Calculated properties

At the level of a mean-field microkinetic model on optB88-vdW//rev-vdW-DF2 (worse than guessing on published processes), thermal ALD of Cu on Cu(111) from [Cu(iPr-amd)]2, then CH3CH2OH (doses: 10 Pa for 2 s then 100 Pa for 10 s, with 5 s purges, iPr-amd: N,N'-diisopropylacetamidinate) (remark: this model missed its lab check; the precursor already loosens a ligand as it lands; the model has no sink for the precursor's carbon, so any that stays limits growth; unlimited, CVD-like growth from an endless supply of gas, with solid C favoured) shows a net Cu growth per cycle at 400 °C of 55000 atoms/nm².